Calculated properties

compound & symmetry & functional & Young's modulus [GPa] \\
\hline
K7Si3C32F21 & No. 1 & r²SCAN+rVV10 & 99 \\
Os3As2P4 & No. 58 & r²SCAN & 375 \\
InPt2Lu & No. 225 & r²SCAN & 84 \\
TlBa & No. 221 & r²SCAN & 38 \\
AlB2-type LuB2 & No. 191 & r²SCAN & 415 \\
Ru5VHoGe2 & No. 123 & GGA-PBE & 228 \\